{"formula": "attack of F⁻(aq) that cleaves the Zr–O linkage in Zr(OH)₃–OSi(OH)₃ (a molecular model of zirconium silicate)", "case": "3 extra explicit H2O, [etchant] = 1 M, incoming ligand coordinates to the metal first", "xc": "ωB97M-V/SMD//B3LYP-D4", "remark": "this method missed its lab check; the metal has fewer neighbors than in many solids, so may react far more easily than its film; the metal may hold too few waters; ωB97M-V's barriers on metals are below measured ones; forms with a further bridge, which can be much lower, were left out", "electronic part (gas phase) of the Gibbs activation barrier at 25 °C [kJ/mol]": 25.1, "implicit-solvent correction to the activation free energy at 25 °C [kJ/mol]": 27.2, "zero-point component ΔE_ZPE of the Gibbs activation energy at 25 °C [kJ/mol]": -3.0, "thermal enthalpy contribution to the Gibbs free energy of activation at 25 °C [kJ/mol]": -2.7, "−TΔ‡S (25 °C) [kJ/mol]": 4.1}
{"formula": "monoclinic HfO₂", "sg": "P2₁/c", "case": "oxygen-site carbon, 3-fold O site, q = -2", "xc": "r2SCAN", "nearest-neighbor C–O distance [Å]": 2.66, "spring constant for stretching between carbon and the closest oxygen atom [eV/Å²]": 4.8, "distance between C and its 2nd closest neighboring O atom [Å]": 2.70, "C–O stretching force constant for the 2nd nearest O atom [eV/Å²]": 4.4}
{"formula": "gas-phase reaction POCl3 + NH3 → POCl2(NH2) + HCl", "xc": "transition-state theory on PBE0-D3(BJ)", "remark": "not checked against measurements; the barrier from the reactants' complex may be much higher", "log10 of the effective first-order rate constant in s⁻¹ for 100 Pa of coreactant at 200 °C": -7.5, "log10 of the effective first-order rate constant in s⁻¹ for 100 Pa of coreactant at 300 °C": -5.7, "log10 of the effective first-order rate constant in s⁻¹ for 100 Pa of coreactant at 400 °C": -4.5}
{"formula": "the gas-phase dissociative ionization e⁻ + Si(NMe2)2 → Si(NMe2)⁺ + NMe2 + 2 e⁻", "xc": "CCSD(T)//ωB97X-D3(BJ)", "remark": "not checked against measurements", "thermochemical threshold at 0 K [eV]": 9.99}